Within r²SCAN, NiRh2Pd intermetallic in P4/mmm, #123 is found to have an average spin moment ms per Ni site including the moments it induces of 1.03 μ_B, an average spin moment ms per Rh site including the moments it induces of 0.99 μ_B and an average spin moment ms per Pd site including the moments it induces of 0.39 μ_B.